1. clean Cu(100), C atom (in C2H6Al; bonded to 3 H and Al, and to Cu of the surface) of the adsorbed product of the step AlMe3 → AlMe2* + Me*, coverage 0.99 per nm²: PBEsol ΔSCF on r²SCAN+rVV10 geometries (remark: its lab check passed, but had no case like this; the product may have lower forms) core-level C 1s binding energy (from the Fermi level, calibrated to one measured line) 283.43 eV
2. amorphous HfO2 with 6.7 OH groups/nm², C atom (bonded to 3 H and Si) of intact adsorbed SiMeCl3, coverage 0.84 per nm²: HSE06 ΔSCF on r²SCAN+rVV10 geometries (remark: its lab check passed, but had no case like this; one small patch, and a learned potential made the glass; at best metastable, as a reacted form is lower; a bond of the surface opens) core-level C 1s binding energy (from the vacuum level of the adsorbate-free surface, calibrated to one measured line) 289.11 eV
3. clean m-ZrO2(-111), C atom (in C12H29N3Ta; bonded to N and 3 C) of reacted Ta(NtBu)(NEt2)3 (split into C12H29N3Ta (on O and Zr) and C4H10N (on Zr)), coverage 0.56 per nm²: HSE06 ΔSCF on r²SCAN+rVV10 geometries (remark: its lab check passed, but had no case like this; other products may be lower) core-level C 1s binding energy (from the vacuum level of the adsorbate-free surface, calibrated to one measured line) 291.24 eV
4. amorphous SiO2 with 4.1 OH groups/nm², C atom (in C2H7O2Si; bonded to 3 H and Si) of the adsorbed product of the step O-SiMe(OMe)2* + H2O → O-SiMe(OH)(OMe)* + MeOH (earlier: SiMe(OMe)3 binds at O-H and loses OMe as MeOH), coverage 0.69 per nm²: r²SCAN ΔSCF on r²SCAN+rVV10 geometries (remark: its lab check passed, but had no case like this; one small patch, and a learned potential made the glass; the surface is metastable, as it has a lower form; the product may have lower forms) core-level C 1s binding energy (from the vacuum level of the adsorbate-free surface, calibrated to one measured line) 290.09 eV
5. β-Si3N4(0001) with 6.0 NH2 and 6.0 NH per nm², C atom (in C2H10N3Si; bonded to 3 H and N; one of 2 alike) of the adsorbed product of the step N-SiH(NMe2)2* + N2H4 → N-SiH(NMe2)(NHNH2)* + HNMe2 (earlier: SiH(NMe2)3 binds at N-H and loses NMe2 as HNMe2), coverage 0.67 per nm²: PBEsol ΔSCF on r²SCAN+rVV10 geometries (remark: its lab check passed, but had no case like this; the product may have lower forms) core-level C 1s binding energy (from the vacuum level of the adsorbate-free surface, calibrated to one measured line) 289.90 eV
6. Ge(100)-p(2×2) (clean, buckled dimers), C atom (bonded to 3 F and C) of intact adsorbed CF3COOH, coverage 0.78 per nm²: PBEsol ΔSCF on r²SCAN+rVV10 geometries (remark: less sure, as electrons probably drifted into a level that the hole pulls down) core-level C 1s binding energy (from the vacuum level of the adsorbate-free surface, calibrated to one measured line) 296.01 eV
7. bare Si(100), with buckled dimers (p(2×2)), C atom (in C12H29N3Ta; bonded to 3 H and C; 1.6 Å above the adsorbate-free surface's top heavy atom; one of 2 alike) of reacted Ta(NtBu)(NEt2)3 (split into C12H29N3Ta (on Si) and C4H10N (on Si)), coverage 0.42 per nm²: PBEsol ΔSCF on r²SCAN+rVV10 geometries (remark: its lab check passed, but had no case like this; other products may be lower) core-level C 1s binding energy (from the vacuum level of the adsorbate-free surface, calibrated to one measured line) 289.51 eV
8. β-Ga2O3 (010) surface without adsorbates, C atom (bonded to O and Mo, and to O of the surface) of intact adsorbed Mo(CO)6, coverage 0.73 per nm²: HSE06 ΔSCF on r²SCAN+rVV10 geometries (remark: its lab check passed, but had no case like this; the surface is metastable, as it has a lower form; less sure, as electrons probably drifted into a level that the hole pulls down) core-level C 1s binding energy (from the vacuum level of the adsorbate-free surface, calibrated to one measured line) 294.20 eV
9. clean TiN(100), C atom (in C6H14N; bonded to 3 H and C; one of 4 alike) of the adsorbed product of the step SiH3* → SiH2* + H* (earlier: SiH3(NiPr2) dissociates at its bond to NiPr2), coverage 0.86 per nm²: RPBE ΔSCF on r²SCAN+rVV10 geometries (remark: its lab check passed, but had no case like this; the product may have lower forms; the hole is probably overscreened in this small cell) core-level C 1s binding energy (from the Fermi level, calibrated to one measured line) 285.48 eV
10. hydroxylated α-Al2O3(0001) slab carrying 15.3 bridging OH groups per square nanometer of surface, C atom (in C4H10AlO3; bonded to 2 H, O and C) of the adsorbed product of the step O-AlEt2* + O3 → O-AlEt(CH2CH2-OOOH)* (earlier: AlEt3 monomer binds at O-H and loses Et as C2H6), coverage 0.73 per nm²: HSE06 ΔSCF on r²SCAN+rVV10 geometries (remark: its lab check passed, but had no case like this; the product may have lower forms) core-level C 1s binding energy (from the vacuum level of the adsorbate-free surface, calibrated to one measured line) 290.48 eV
11. bare Ru(0001), C atom (bonded to H and 2 C, and to Ru of the surface; one of 2 alike) of intact adsorbed HfCp2Me2, coverage 0.99 per nm²: PBEsol ΔSCF on r²SCAN+rVV10 geometries (remark: its lab check passed, but had no case like this; partly dissociated, with a bond stretched by over 18%) core-level C 1s binding energy (from the Fermi level, calibrated to one measured line) 284.18 eV
12. (0001) face of wurtzite-structure ZnO after hydroxylation, carrying 5.6 OH bridges per nm², C atom (in C9H17N2Zr; bonded to 3 H and N; one of 4 alike) of the adsorbed product of the step O-H* + ZrCp(NMe2)3 → O-Zr(C5H5)(NMe2)2* + HNMe2, coverage 0.92 per nm²: r²SCAN ΔSCF on r²SCAN+rVV10 geometries (remark: its lab check passed, but had no case like this; the slab has an unscreened polarization field; the slab's own field lowers the top's lines by roughly 0.2 eV against the substrate's; the product may have lower forms) core-level C 1s binding energy (from the vacuum level of the adsorbate-free surface, calibrated to one measured line) 288.22 eV
13. clean AlN(10-10), C atom (in C4H10Al; bonded to 2 H, C and Al) of reacted AlEt3 (split into C4H10Al (on Al and N) and C2H5 (on Al)), coverage 1.08 per nm²: HSE06 ΔSCF on r²SCAN+rVV10 geometries (remark: its lab check passed, but had no case like this; other products may be lower) core-level C 1s binding energy (from the vacuum level of the adsorbate-free surface, calibrated to one measured line) 289.05 eV
14. clean Si0.5Ge0.5(100)-p(2×2) with buckled dimers, C atom (in C6H18N3Sn; bonded to 3 H and N; one of 6 alike) of reacted Sn(NMe2)4 (split into C6H18N3Sn (on Ge and Si) and C2H6N (on Si)), coverage 0.82 per nm²: r²SCAN ΔSCF on r²SCAN+rVV10 geometries (remark: its lab check passed, but had no case like this; one random arrangement of the alloy; other products may be lower) core-level C 1s binding energy (from the vacuum level of the adsorbate-free surface, calibrated to one measured line) 290.46 eV